Calculated properties

At the HSE06-D3(BJ)//r²SCAN+rVV10 level, the reaction OH* + toluidine → C7H8N* + H2O (toluidine = p-toluidine) on non-crystalline SiO₂ with 4.1 surface OH groups per square nanometer (slab cell with a surface area of 1.45 nm²) (remark: r2SCAN+rVV10 missed its lab check on barriers; one patch of a glass that a learned potential made; the slab has a lower form) shows a surface reaction barrier starting from the adsorbed state of 1.77 eV and a transition-state energy relative to the separated reactants of 0.49 eV.

At the HSE06-D3(BJ)//r²SCAN+rVV10 level, the reaction Cl* + H* → HCl(g) (recombinative desorption) at neighbouring atoms of two dimers in one row (Si-Cl and Ge-H) on otherwise clean pseudomorphic Si₀.₅Ge₀.₅(001)-2×1 on Si (−2.0% in-plane strain) (lateral cell area of 2.36 nm²) (remark: r2SCAN+rVV10 missed its lab check on barriers; one random arrangement of the alloy; the saddle may be that of another motion) shows a ΔE‡ of 1.74 eV, a reverse activation energy from the adsorbed products of 0.08 eV and an overall energy barrier including desorption (largest rise from any state to a later one) of 2.10 eV.

According to r²SCAN+rVV10, the reaction GeH2C4H9* → GeH2* + H* + CH2C(CH3)2(g) (β-hydride elimination; the group's β H atom goes to a surface Si atom that is three or more bonds from its site) at the two atoms of one dimer (Si-GeH2C4H9 and Si-H) on Si(001)-(2×1) with no spectator adsorbates around the reaction site (lateral cell area of 2.36 nm²) (remark: not checked against measurements; a lower path may exist; the saddle covers only part of the step) has an activation barrier relative to the start of the reaction pathway of 0.89 eV, a reverse activation energy from the adsorbed products of 0.07 eV and an overall energy barrier including desorption (largest rise from any state to a later one) of 2.04 eV.

At the HSE06-D3(BJ)//r²SCAN+rVV10 level, the reaction O-H* + Zr(NMe2)4 → O-Zr(NMe2)3* + HNMe2 (first ligand exchange) on monoclinic HfO₂(1̄11) with hydroxyl coverages of 2.3 OH/nm² (terminal) and 2.3 OH/nm² (bridging) (lateral cell area of 1.31 nm²) (remark: r2SCAN+rVV10 missed its lab check on barriers) shows a barrier height referenced to the adsorbed state of 0.06 eV, a transition-state energy relative to the separated reactants of -3.18 eV and a reverse activation energy from the adsorbed products of 0.37 eV.

According to HSE06-D3(BJ)//r²SCAN+rVV10, the reaction O-H* + SiMe2(nBu)(NMe2) → O-SiMe2(nBu)* + HNMe2 (SiMe2(nBu)(NMe2) = butyl(dimethylamino)dimethylsilane) on non-crystalline Al₂O₃ with 7.2 surface OH groups per square nanometer (slab cell with a surface area of 2.22 nm²) (remark: r2SCAN+rVV10 missed its lab check on barriers; a lower path may exist; one patch of a glass that a learned potential made; the slab has a lower form) has a surface reaction barrier starting from the adsorbed state of 1.01 eV and a transition-state energy relative to the separated reactants of -0.46 eV.

At the ωB97M-V//r²SCAN+rVV10 level, the ligand transfer O* + NbCl5 → O-NbCl4* + Cl*, which hands Cl to a top Zn atom (originally bonded to 3 O) on ZnO(101̄0) (wurtzite, P6_3mc, bare surface) (A = 1.34 nm² per surface cell) (remark: not checked against measurements; a higher saddle may lie on the way) shows an E(TS) − E(adsorbed state) of 0.16 eV, a transition-state energy relative to the separated reactants of -3.97 eV and a backward reaction barrier of 0.41 eV.

According to rev-vdW-DF2//r²SCAN+rVV10, the etch step (*N)2(*NH)Si(NH2) + H2O(g) → (*N)(*NH)Si(NH2)(OH) + *NH (H2O breaking the Si-N back bond (to *N)) on β-Si3N4(0001) with 6.0 NH2 and 6.0 NH per nm² (1.50 nm² cell) (remark: r2SCAN+rVV10 missed its lab check on barriers; the saddle may be that of another motion) has an E(TS) − E(adsorbed state) of 2.13 eV, a transition-state energy relative to the separated reactants of 1.69 eV and a backward reaction barrier of 0.62 eV.

At the RPBE//r²SCAN+rVV10 level, the reaction SiH4(g) + H* → SiH3* + H2(g) (exchange with a surface group; the molecule's Si atom gives one of its own H atoms to the leaving group, and takes the surface's) at a surface C atom at a step's edge on H-terminated 4H-SiC(0001) with bilayer steps (lateral cell area of 2.62 nm²) (remark: not checked against measurements; a higher saddle may lie on the way; the saddle covers only a later part of the step) shows a barrier height referenced to the adsorbed state of 3.30 eV, a transition-state energy relative to the separated reactants of 3.40 eV, a reverse activation energy from the adsorbed products of 2.55 eV and an overall energy barrier including desorption (largest rise from any state to a later one) of 3.40 eV.